Computed values

Compound, Symmetry, Case, Theory, E_vac − E_VBM [eV]
Cu2SiSe3, Imm2, "(100) surface, 11.7 Å film", DFT-HSE06, 5.72
(100)-oriented GeO₈Sc₄ surface, "C2/m, no. 12", 10.1 Å slab, DFT (LDA), 8.58
(100)-oriented GeO₈SrV₂ surface, "C2/m, no. 12", 12.6 Å slab, DFT-HSE06, 7.33
(11-20)-oriented AlCOY surface, "P6₃mc, no. 186", 5.1 Å slab, BEEF-vdW, 3.72
CaTa₂O₆ (calcium metatantalate), "C2/m, no. 12", "(010)-oriented surface, 3.8 Å slab", DFT-HSE06, 8.26
InS₄Tl₅, "C2/m, no. 12", "ultrathin sheet, 2-layer-thick film", r²SCAN+rVV10, 4.77
(100)-oriented Br₅Cs₂Ni surface, "I4mm, no. 107", 15.0 Å slab, vdW-DF-C09, 5.61
(010)-oriented ordered Cd₀.₅Zn₀.₅O surface, "Pna2₁, no. 33", 6.9 Å slab, HLE16, 7.18